DFT results

tetragonal Ge6SiSn in I-4, tetragonal, +3% equibiaxial strain in (001); PBEsol; mean atomic volume 24.6 Å3/atom